Simulation summary

orthorhombic Au4 Bi1 Sn3 (space group Cmmm, orthorhombic); r²SCAN; Bi 6s orbital occupancy per atom: 1.9; band center ε_6s − E_F of occupied Bi states: -11.02 eV; Bi 6p orbital occupancy per atom: 3.2; band center ε_6p − E_F of occupied Bi states: -3.24 eV
monoclinic O10 Pb2 Se3 V1 (space group P21/c, monoclinic); r²SCAN+U; Pb 6s orbital occupancy per atom: 1.9; centre of gravity of the occupied Pb 6s states with respect to the top of the valence band: -6.09 eV; Pb 6p orbital occupancy per atom: 0.9; centre of gravity of the occupied Pb 6p states with respect to the top of the valence band: -3.94 eV; V 3d orbital occupancy per atom: 3.0; centre of gravity of the occupied V 3d states with respect to the top of the valence band: -3.07 eV
hexagonal Ag1 Ca1 Cu1 (space group P-6m2, hexagonal); r²SCAN; Cu 3d orbital occupancy per atom: 9.9; band center ε_3d − E_F of occupied Cu states: -2.68 eV; Ag 4d orbital occupancy per atom: 9.9; band center ε_4d − E_F of occupied Ag states: -5.28 eV
Sc6P2O (space group P21/c); r²SCAN; Sc 3d orbital occupancy per atom: 1.9; band center ε_3d − E_F of occupied Sc states: -1.68 eV; P 3p orbital occupancy per atom: 4.0; band center ε_3p − E_F of occupied P states: -3.80 eV; O 2p orbital occupancy per atom: 5.0; band center ε_2p − E_F of occupied O states: -6.38 eV